DFT results

formula	system	method	remark	valence band offset (VBM of monoclinic HfO2 less that of amorphous SiO2) [eV]	conduction band offset (CBM of amorphous SiO2 less that of monoclinic HfO2) [eV]
stack of monoclinic HfO2(001) on amorphous SiO2	interface number 2	r2SCAN	one small model of the interface; the same calculation in HSE06 missed its lab check	0.50	1.28